DFT results

* KNdTe2 (space group R-3m): r2SCAN+SOC Seebeck coefficient α at 600 K without doping -34 μV/K, Seebeck coefficient α at 900 K without doping -118 μV/K